Simulation summary

unsupported (111) nanosheet comprising 2 cationic layers of orthorhombic Pbcn-HfO2, clean slab, indexed to a 4.9 × 5.7 × 5.2 Å bulk cell by r2SCAN+rVV10 (remark: not checked against measurements) => tensile surface stress along the 7.15 Å in-plane lattice vector (compression negative) 1.75 N/m, in-plane surface stress normal to the 7.15 Å lattice vector (positive = tensile) 2.05 N/m, magnitude of the surface shear stress along the 7.15 Å cell edge 0.62 N/m